Computed values

At the PET-OMAD-S (machine-learned potential) level, NbTaN2 (P3m1, No. 156) shows an incompressibility of 298 GPa.
According to PBE+D3(BJ), GaAl (R-3m) has an atomic volume of 16.6 Å3/atom.